Simulation summary

According to rev-vdW-DF2, MoF₂_ads on molybdenum (321) (remark: some starts fell apart, so it may be short-lived) has a shortest molybdenum-molybdenum bond from adsorbate to surface of 2.49 Å, a smallest bond length between F of the adsorbate and Mo of the surface of 2.15 Å and a longest Mo-F bond length in the adsorbate of 2.07 Å.